{"formula": "OH-terminated α-cristobalite SiO2(101) with 4.9 single Si-OH groups per nm²", "case": "band of the bend of OH bonded to In and Si (one mode per cell) at the reacting site after the step O-SiMe3* + InMe3 → O-InMe2* + SiMe4 (earlier: SiMe3(NMe2) binds at O-H and loses NMe2 as HNMe2), 1.6 nm² cell", "xc": "rev-vdW-DF2", "remark": "not checked against measurements; the product may have lower forms", "infrared intensity (per cell, field normal to the surface) [km/mol]": 44}